First-principles data

Compound, Symmetry, System, Theory, Remark, Formation energy E_f [eV]
hexagonal FeGe, -, "neutral Fe-site vacancy (V(Fe)), Fe-rich regime", r²SCAN, -, 0.8
B4Mg2Ru5, Pbam, "neutral Ru-site vacancy (V(Ru)), Wyckoff site 4h, x = 0.11, y = 0.74, z = 0.5, ruthenium-rich growth", r²SCAN, -, 2.1
La3Mn4Sn4, Immm, "neutral Sn vacancy, site 4h at 0 0.2 0.5, Sn-rich", r²SCAN, -, 2.9
tri-α-PbO2-type O6Ta2Zn, -, "neutral O-site vacancy (V(O)), lattice site 8d, (x, y, z) = (0.22, 0.46, 0.57), μ_O at the O-rich limit", r²SCAN, -, 5.4
Ca3Pt2Ga2, Pbcm, "neutral Ca vacancy, site 8e at 0.36 0.61 0.6, Ca-rich", r²SCAN, -, 2.4
B2PuTc, Pnma, "neutral B-site vacancy (V(B)), B-rich regime", r²SCAN, -, 2.3
BiF4Li, I41/a, "neutral Bi-site vacancy (V(Bi)), Bi-rich regime", r²SCAN, -, 9.4
Ca2N8Si5, Cc, "neutral Ca-site vacancy (V(Ca)), 4a site (0.11, 0.25, 0.7), Ca-rich conditions", r²SCAN, -, 7.1
ordered Mg0.75Zn0.25Te, P-43m, "neutral Te-site vacancy (V(Te)), Te-rich regime", r2SCAN+rVV10, -, 3.8
AlNOZn, Pmc21, "neutral Zn-site vacancy (V(Zn)), Zn-rich regime", r²SCAN, -, 4.2
Ba3Ge4, Cmmm, "neutral Ba-site vacancy (V(Ba)), under Ba-rich conditions, 4j site with fractional coordinates 0, 0.34, 0.5", r²SCAN, -, 2.5
InNi2Zr2, P4/mbm, "neutral In-site vacancy (V(In)), In-rich regime", r²SCAN, ends as Ni on In's site beside a vacancy of Ni, 2.6
Bi4Si3O12, I-43d, "neutral Si vacancy, Si-rich", r²SCAN, -, 12.6
orthorhombic Ag2SO4, Fddd, "neutral S vacancy, S-rich", r²SCAN, -, 8.9
Fe5Al8, I-43m, "neutral Al vacancy, site 24g at 0.19 0.19 0.46, Al-rich", r²SCAN, -, 0.3
CaGe2LaPt, C2/m, "neutral Ge-site vacancy (V(Ge)), Wyckoff position 4i (0.5, 0, 0.11), Ge-rich limit", r²SCAN, -, 2.0
Al4CuMg, Cmcm, "neutral Mg-site vacancy (V(Mg)), Mg-rich regime", r²SCAN, -, 0.8
Cu2O5Sc2, Pna21, "neutral O-site vacancy (V(O)), 4a site (0.12, 0.21, 0.55), O-rich conditions", r²SCAN, -, 3.1
GeHf3O8, I-42m, "neutral Ge-site vacancy (V(Ge)), Ge-rich regime", r²SCAN, -, 9.5
AlCo2Si2, P-3m1, "neutral Si-site vacancy (V(Si)), Si-rich regime", r²SCAN, ends as Co on Si's site beside a vacancy of Co, 2.4
K2FeP2O7, P-421m, "neutral K vacancy, K-rich", r2SCAN+U, -, 4.2
GeHfV, P4/nmm, "neutral vanadium-site vacancy (v(V)), V-rich regime", r²SCAN, -, 2.3
ilmenite-type O3SnTi, -, "neutral O-site vacancy (V(O)), O-rich regime", r2SCAN+rVV10, -, 5.2
Nb2O7Sr2, Cmc21, "neutral O-site vacancy (V(O)), 4a site (0, 0.3, 0.21), O-rich conditions", r²SCAN, -, 5.8